First-principles data

Task: estimate the optB88-vdW//rev-vdW-DF2 result for the step CH3OH* → CH3* + OH* on the (0001) surface of ruthenium precovered with 1.3 PhEt per nm² (1.59 nm² cell, PhEt: ethylbenzene) (remark: the same calculation in rev-vdW-DF2 missed its lab check on clean surfaces' barriers; only an estimate, as no saddle converged; the clean surface's cell may differ in width).
Answer: energy of the transition state less that on the clean surface, both relative to the gas -0.47 eV

Task: estimate the r²SCAN+rVV10//rev-vdW-DF2 result for the reaction MoHCp(CO)3* → MoCp(CO)3* + H* on Mo(110) precovered with 1.7 (Cp) per nm² (1.75 nm² cell) (remark: the same calculation in rev-vdW-DF2 missed its lab check on clean surfaces' barriers; the clean surface's value is doubtful).
Answer: energy of the transition state less that on the clean surface, both relative to the gas -0.22 eV

Task: estimate the optB88-vdW//rev-vdW-DF2 result for the reaction Al(CH3)3* → Al(CH3)2* + CH3* on Al/Sc-terminated Al3Sc(111) precovered with 8.6 CH3 per nm² (1.16 nm² cell) (remark: the same calculation in rev-vdW-DF2 missed its lab check on clean surfaces' barriers; the barrier may be too high, as the path starts above the reactants' lowest state; it binds differently on the clean surface).
Answer: energy of the transition state less that on the clean surface, both relative to the gas 2.22 eV

Task: estimate the r²SCAN+rVV10//rev-vdW-DF2 result for the reaction SiH3CH3* → CH3* + SiH3* on Ni/Si-terminated NiSi(111) precovered with 1.9 acac per nm² (1.54 nm² cell, acac: acetylacetonate) (remark: the same calculation in rev-vdW-DF2 missed its lab check on clean surfaces' barriers; the clean surface was searched harder than the layer; only an estimate, as no saddle converged; the clean surface's cell may differ in width; it binds differently on the clean surface).
Answer: energy of the transition state less that on the clean surface, both relative to the gas 0.19 eV

Q: What does r²SCAN+rVV10//rev-vdW-DF2 give for the dissociation of adsorbed HCHO into adsorbed CH2 and O on the Rh(111) surface precovered with 1.9 MeCp ligands per nm² (1.57 nm² cell) (remark: the same calculation in rev-vdW-DF2 missed its lab check on clean surfaces' barriers; the slab's lower magnetic state isn't used; the clean surface's cell may differ in width)?
A: The energy of the transition state less that on the clean surface, both relative to the gas is 0.03 eV.

Q: What does optB88-vdW//rev-vdW-DF2 give for Co(CH2CHCH2)(CO)3* dissociation to Co(CH2CHCH)(CO)3* + H* on the (111) face of Si-terminated CoSi2 carrying 2.7 N(CH3)2 per nm² (1.49 nm² cell) (remark: the same calculation in rev-vdW-DF2 missed its lab check on clean surfaces' barriers; it binds differently on the clean surface)?
A: The energy of the transition state less that on the clean surface, both relative to the gas is -0.02 eV.

Task: estimate the r²SCAN+rVV10//rev-vdW-DF2 result for MoO2Cl2(a) → MoO2Cl(a) + Cl(a) on Si-terminated Mo3Si(110) predosed to a coverage of 11.8 O atoms/nm² (1.35 nm² cell) (remark: the same calculation in rev-vdW-DF2 missed its lab check on clean surfaces' barriers; the layer has a lower arrangement that the search missed; the surface itself rearranges; the layer rearranges into a higher form than its reference, and a lower one may exist).
Answer: energy of the transition state less that on the clean surface, both relative to the gas 1.53 eV

Task: estimate the optB88-vdW//rev-vdW-DF2 result for the reaction Ir(MeCp)(cod)* → Ir(cyclo[C(CH2)CHCHCHCH])(cod)* + H* on Ir(111) precovered with 3.7 NH per nm² (1.61 nm² cell, cod: 1,5-cyclooctadiene) (remark: the same calculation in rev-vdW-DF2 missed its lab check on clean surfaces' barriers; the layer has a lower arrangement that the search missed; the search may have missed a lower arrangement of the layer; it binds differently on the clean surface).
Answer: energy of the transition state less that on the clean surface, both relative to the gas 0.69 eV